Computed values

With r²SCAN+rVV10, we obtain for a free-standing (-111) film of 6 cation layers cut from monoclinic (P21/c) ZrO2 (bare, doped with 2 Ga for Zr and 1 O vacancy per 44 Å² cell, dopants in the outermost cation layer) (remark: not checked against measurements) a solution energy per Ga, taking up β-Ga2O3 and giving off monoclinic ZrO2 of 0.586 eV per Ga and a doping-induced change in the vacuum level difference (dopant-side surface minus opposite surface) of 0.27 eV.